DFT results

RPBE//rev-vdW-DF2 gives SiCl4 on Si-terminated CoSi2(111) pre-covered with 3.4 EtCp nm⁻² (1.49 nm² cell) (remark: the same calculation in rev-vdW-DF2 missed its lab check on clean surfaces; the layer has a lower arrangement that the search missed) an adsorption energy E_ads (negative = bound) of 0.25 eV.
RPBE-D3//r²SCAN+rVV10 predicts that SiMe2(NMe2)2 adsorbed on fluorinated anatase TiO2(101), with 5.2 terminal F and 5.2 bridging F per nm² (coverage 0.86 per nm², intact) (remark: not checked against measurements; the gap nearly closes, so it's sensitive to the cell and method) has an adsorption energy (negative if bound) of -1.07 eV.